Calculated properties

transition-state theory on r2SCAN+rVV10 predicts that one Sb adatom at the A step of Al(111), the step with a square microfacet (remark: this method missed its lab check on barriers; the prefactor is assumed, and may be tenfold off) has a frequency per pathway of exchange descent at the step edge at 25 °C of 6900 s⁻¹, a frequency per pathway of exchange descent at the step edge at 100 °C of 350000 s⁻¹, a frequency per pathway of exchange descent at the step edge at 250 °C of 3.1e+07 s⁻¹ and a frequency per pathway of exchange descent at the step edge at 400 °C of 3.7e+08 s⁻¹. r2SCAN molecular dynamics gives the Si PKA in Si3N4 (β-Si3N4 structure, PKA coordinated by 4 N, 182-atom supercell, 0 K, recoil direction ~3° from [0001] and 31° from the direction to a bonded neighbor, impact parameter 0.1 Å with the Si atom 2.9 Å ahead) a largest single-atom E_kin excluding the struck atom, following a recoil of 106 eV of 32.7 eV. r2SCAN + T-matrix and Boltzmann transport predicts that Ir_{Si} in zincblende Ge0.5Si0.5 (ordered approximant, net defect charge +1 e, 1×10²⁶ defects/m³, e-ph scattering omitted) (remark: this method missed its lab check on dopants that give free carriers; the real, disordered material conducts heat much less well) has a relative decrease in lattice thermal conductivity κ_L at 300 K of 70 % and a defect-induced thermal resistivity at 300 K of 18 m K/kW. harmonic transition-state theory on optB88-vdW//rev-vdW-DF2 gives the reaction Ti(CH3)Cl3* → Ti(CH3)Cl2* + Cl* on Al-terminated Al3Ti(110) (remark: the same calculation in rev-vdW-DF2 missed its lab check on barriers) a log10 of the forward rate constant in s⁻¹ at 200 °C of 7.9, a log10 of the forward rate constant in s⁻¹ at 300 °C of 8.9, a log10 of the forward rate constant in s⁻¹ at 400 °C of 9.6, a lg(k_rev/s⁻¹) at 300 °C, site-normalised, unit coverages of 11.4 and a log10 of the probability of reaction per surface impingement from the gas at 300 °C of 0.0.